DFT results

GLLB-SC predicts that tetragonal HfSi5N8 [#82] has an average electron effective mass of 0.40 m_e.